- AgAlSe4Sn [I-4, no. 82]: DFT (r2SCAN) magnetization M 0.0 μ_B/atom
- MoTi [Cmmm, no. 65]: DFT-PBE magnetization M 0.0 μ_B/atom
- GaOs2V [Fm-3m, no. 225]: r²SCAN with spin-orbit coupling r2SCAN+SOC band gap 0.00 eV, non-trivial energy gap calculated with r2SCAN 0.00 eV
- calcium bismuthide [P-3m1, no. 164]: DFT (r2SCAN) calculated energy gap 1.2 eV
- Ca7Hg5O6Br12 [Pm]: DD-r²SCANH with spin-orbit coupling DD-r²SCANH direct–fundamental gap difference Eg,dir − Eg 0.00 eV
- AgLiMgS2 [P3m1, no. 156]: DFT (r2SCAN) E_f -1.1 eV/atom
- F6FeLi2Na [R3, no. 146]: r²SCAN+U ρ 3.16 g/cm³, energy relative to competing phases 11 meV atom⁻¹
- IrNaSSe [P3m1, no. 156]: hybrid DFT (HSE06) calculated Eg (direct) 2.15 eV
- Be2K3N5 [Aea2, no. 41]: DFT (r2SCAN) calculated Eg (direct) 1.49 eV
- CaCuSb [P-62m]: PBEsol, quasi-harmonic to first order direction-averaged linear CTE at 300 K from PBEsol 21.5 ppm/°C, Grüneisen γ (PBEsol, 300 K) 2.14
- Tb2RhSi3 [Fmmm]: a learned potential, quasi-harmonic to first order, on a structure that the potential relaxed and DFT didn't average linear thermal expansion coefficient at 300 K (machine-learning potential) 8.2 ppm/°C, average linear CTE (300–1000 K, MLIP) 8.8 ppm/°C, MLIP-predicted mode-averaged Gruneisen parameter at T = 300 K 1.39, constant-volume temperature derivative of pressure at 300 K from a machine-learned force field 2.72 MPa/K, axial thermal expansivity along a at T = 300 K using a machine-learned force field 6.6 ppm/°C, coefficient of thermal expansion in the b direction at 300 K calculated with a machine learning interatomic potential 6.5 ppm/°C
- AgNbRb2Te4 [Fddd, no. 70]: hybrid DFT (HSE06) calculated energy gap 1.8 eV